SnTi8 (space group I4/mmm), neutral point defect V_Ti (next to 2 Sn and 10 Ti), supercell of 27 atoms, under titanium-rich conditions / PBEsol / formation energy 1.90 eV
AuAg (space group P-3m1) / r2SCAN / volume 17.4 Å³ per atom
PdNb3S6 (11-20) surface (space group R-3), thickness t = 11.6 Å / HSE06 / N(E) within ~0.2 eV of EF 0.225 states/eV per atom
hexagonal TiBaO3, point defect Sc_Ti (site 1 of 2), 1/6 substitution / r2SCAN / total spin magnetic moment of the cell 1 μ_B / maximum local spin moment 0.125 μ_B